{"formula": "bare Ru(0001)", "case": "reaction Ru(C6H6)(chd) → C12H13Ru* + H* (by C-H scission; Ru(C6H6)(chd) = (benzene)(1,3-cyclohexadiene)ruthenium) at a full inhibitor layer of (dimethylamino)trimethylsilane (bound by SiMe3(NMe2) → SiC5H14N* + ½ H2; 1.9 per nm²), 1.57 nm² cell", "xc": "r2SCAN+rVV10", "remark": "the inhibitors move aside, over an unknown barrier", "reacting C-H distance at the transition state [Å]": 1.46, "reacting H-Ru distance at the transition state [Å]": 1.71, "reacting C-Ru distance at the transition state [Å]": 3.07}
{"formula": "W(110) (clean surface)", "case": "reaction HfCp(OMe)3 → C8H13HfO3* + H* (by C-H scission; HfCp(OMe)3 = (cyclopentadienyl)trimethoxohafnium) at a full inhibitor layer of bis(dimethylamino)dimethylsilane (bound by SiMe2(NMe2)2 → SiC4H12N* + C2H6N*; 1.3 per nm²), less one molecule per cell,, in-plane cell area 1.48 nm²", "xc": "r2SCAN+rVV10", "reacting C-H distance at the transition state [Å]": 1.52, "reacting H-W distance at the transition state [Å]": 3.21, "reacting C-W distance at the transition state [Å]": 2.54}
{"formula": "Co(0001) (clean surface)", "case": "reaction Ru(tmm)(CO)3 → C7H5O3Ru* + H* (by C-H scission; Ru(tmm)(CO)3 = tricarbonyl(trimethylenemethane)ruthenium) at a full inhibitor layer of acetylacetone (enol) (bound by Hacac → C5H7O2* + ½ H2; 2.7 per nm²), less one molecule per cell,, in-plane cell area 1.47 nm²", "xc": "r2SCAN+rVV10", "remark": "an unconfirmed saddle; the inhibitors move aside, over an unknown barrier", "reacting C-H distance at the transition state [Å]": 1.66, "reacting H-Co distance at the transition state [Å]": 1.52, "reacting C-Co distance at the transition state [Å]": 1.93}
{"formula": "Mo(110) (clean surface)", "case": "reaction ZnEt2 → C4H9Zn* + H* (by C-H scission; ZnEt2 = diethylzinc) at a full inhibitor layer of (dimethylamino)trimethylsilane (bound by SiMe3(NMe2) → SiC5H14N* + ½ H2; 2.0 per nm²), in-plane cell area 1.54 nm²", "xc": "r2SCAN+rVV10", "remark": "an unconfirmed saddle; the inhibitors move aside, over an unknown barrier", "reacting C-H distance at the transition state [Å]": 1.56, "reacting H-Mo distance at the transition state [Å]": 1.90, "reacting C-Mo distance at the transition state [Å]": 2.19}
{"formula": "Cu(111) (clean surface)", "case": "reaction RuCp2 → C10H9Ru* + H* (by C-H scission; RuCp2 = bis(cyclopentadienyl)ruthenium) at a full inhibitor layer of 3-hexyne (bound by hexyne → C6H9* + ½ H2; 2.7 per nm²), less one molecule per cell,, in-plane cell area 1.48 nm²", "xc": "r2SCAN+rVV10", "remark": "an unconfirmed saddle; the inhibitors move aside, over an unknown barrier", "reacting C-H distance at the transition state [Å]": 1.73, "reacting H-Cu distance at the transition state [Å]": 1.69, "reacting C-Cu distance at the transition state [Å]": 2.02}